DFT results

Formula & Symmetry & Method & Electrons per atom (filled shells, Sc 3d) & Band centre from the Fermi level (filled shells, Sc 3d) [eV] & Electrons per atom (filled shells, Ag 4d) & Band centre from the Fermi level (filled shells, Ag 4d) [eV] & Electrons per atom (filled shells, Ga 4s) & Band centre from the Fermi level (filled shells, Ga 4s) [eV] \\
\hline
Sc2AgGa2 & C2/m & DFT (r2SCAN) & 1.7 & -1.55 & 9.7 & -5.50 & 1.2 & -6.57 \\